crystal  space group  case  theory  remark  result
monoclinic PtSnS2Te2  #6  Se_Te defect (next to 1 Pt and 2 Sn), x_Se = 12.5%  HSE06+D3  -  lattice parameter a 5.869 angstrom; lattice constant b 3.804 angstrom; lattice constant c 6.518 angstrom; doped-site bond distance d_avg, averaged over the 3 nearest neighbours 2.618 angstrom; ΔV_atom/V_atom -0.671 %
rhombohedral intermetallic Ti2TaMo2  #166  -  DFT (PBEsol)  -  average DOS within approximately ±0.4 eV of the Fermi level 1.125 states/eV per atom
Hg3Zn5Te8  Cm  Al substituting for Zn (site 3 of 4), 1 in 10  DFT (r2SCAN)  -  energy of substitution 0.88 eV
Y3RhAl3Sn2  P-62m  (10-10) surface, 12.4 Å film  r2SCAN+SOC  -  calculated bandgap energy 0.00 eV
AlScO3 perovskite  #62  Cd_Sc defect, 1 out of 8  r2SCAN+rVV10  -  M_tot per cell 1 Bohr magnetons; maximum local spin moment 0.165 Bohr magnetons
monoclinic SnHfSe3 (tin hafnium selenide)  #11  isolated sheet, thickness 1 layer  TASK  -  ionization potential 5.09 eV
triclinic Ga2MgSeSTe2  #1  -  GLLB-SC  -  hole effective mass m_h* harmonically averaged over directions 0.839 mₑ
ZnIn2S4 (zinc indium sulfide)  -  V_S^{×} defect (next to 3 Zn) in a sheet, supercell size: 28 atoms  HSE06+D3(BJ)  doubtful: a hybrid seldom loses a moment, so this one has probably kept a false state from its start  calculated widest DOS gap near the Fermi level E_F 1.983 eV; calculated E_LUMO − E_HOMO 0.000 eV; M_tot per cell 0.000 Bohr magnetons; maximum local spin moment 0.000 Bohr magnetons
Nb3In  Pm-3n  Ti substituting for In, 1 in 8  DFT (r2SCAN)  -  energy of substitution -0.32 eV
trigonal Sn3SeTe2  #164  S_Se defect, 1 out of 4  DFT (r2SCAN)  doubtful: the cells may differ in a second way, such as a distortion that only some of them made, so their differences needn't come from the stated change  lattice parameter a 4.523 angstrom; lattice constant c 10.75 angstrom; doped-site bond distance d_avg, averaged over the 6 nearest neighbours 3.054 angstrom; ΔV_atom/V_atom 2.169 %
orthorhombic PtSi  -  Ag_Pt defect, 1 out of 16  DFT (PBEsol)  -  energy of substitution 2.20 eV
monoclinic SnSi3CGe3  #6  Bi_Ge defect (site 3 of 6), 1 out of 12  hybrid DFT (HSE06)  -  average DOS within approximately ±0.4 eV of the Fermi level 0.072 states/eV per atom